Calculations on Cu2FeGeSe4 in I-42m with r2SCAN yield an E_f of -0.33 eV atom⁻¹.
With r2SCAN, we obtain for As2Te2S in R-3m a G of 17 GPa and an E of 42 GPa.
With optB88-vdW, we obtain for 1T-TiSe2 in P-3m1 a magnetic moment per atom of 0.00 μ_B/atom.
With r²SCAN+rVV10, we obtain for FeB2 in Pnma an E_f of -0.16 eV atom⁻¹.
With r²SCAN+rVV10, we obtain for ZnHfCl6 in P-31c an incompressibility of 18 GPa.
With r2SCAN, we obtain for WSi in P4/nmm a G of 181 GPa and an E of 440 GPa.
With r2SCAN, we obtain for Zr6CoAl2 in P-62m a crystal elongation from the Wulff construction of 1.02, a flatness of the Wulff construction of 1, a proportion of the equilibrium particle surface occupied by the dominant facet type of 34 %, a mean surface energy of the equilibrium morphology of 1.78 J m-2, a formation energy ΔE_f for a 5 nm crystallite of -0.054 eV atom⁻¹ and a sphericity Ψ of the equilibrium particle shape of 0.97.
With r²SCAN+rVV10, we obtain for the (011) facet of Pb23CdO24 in Amm2 a surface formation energy of 0.45 J m-2.
Calculations on the (112) surface of Li3Ba2MgSb4 in P-4m2 with RPBE yield a ΔE_H (RPBE) of -0.081 eV, a RPBE E_ad(CO) of -0.30 eV and an energy of adsorption of H minus that of CO using the Hammer–Hansen–Nørskov revised PBE (RPBE) functional of 0.22 eV.
Calculations on the (111) facet of L12 Pt3Al with r2SCAN yield a surface formation energy of 1.78 J m-2.
Calculations on Cd31Be8RuTe40 in P1 with r²SCAN+rVV10 yield an incompressibility of 46 GPa.
With r2SCAN, we obtain for ordered Ge0.5Si0.5O2 in I-4 a ρ_calc of 2.99 g/cm3, an E_compound − E_competing phases of 58 meV per atom and an atomization energy per atom of 5.65 eV atom⁻¹.
With r²SCAN+rVV10, we obtain for Sc3As2Se in Immm a ρ_calc of 4.97 g/cm3, an E_compound − E_competing phases of -4 meV per atom, an atomization energy per atom of 5.32 eV atom⁻¹ and a DOS at the Fermi level of 0.29 per eV per atom.
With r2SCAN, we obtain for MnPd5Ge in P4/mmm a surface energy γ of the lowest-energy face in its most stable termination of 1.50 J m-2.
Calculations on the (10-1) surface of In8Tc(PF6)7F6 in P1 with r2SCAN (remark: may be polar) yield a surface formation energy of 0.08 J m-2.
With optB86b-vdW, we obtain for LiZr3Te6 in P-31m a ρ_calc of 6.19 g/cm3, an E_compound − E_competing phases of -1 meV per atom and a DOS at the Fermi level of 0.39 per eV per atom.